Calculated properties

Q: What does r2SCAN+rVV10 give for a substrate-free ZrO$_2$ film with a thickness of 8 cation layers, cut parallel to the (101) plane of the polar Pca21 crystal (1 HCl added per 37 Å² cell on each of the two surfaces, polar c axis, (+) and (−) faces those of the as-cut slab) (remark: not checked against measurements; the film left that phase as it relaxed, and what it became depends on the search)?
A: The excess stress per face along the cell's 5.06 Å edge (positive if tensile) is -3.53 N/m, the excess stress per face perpendicular to the cell's 5.06 Å edge (positive if tensile) is 0.76 N/m and the magnitude of the shear excess stress per face along the cell's 5.06 Å edge is 0.62 N/m.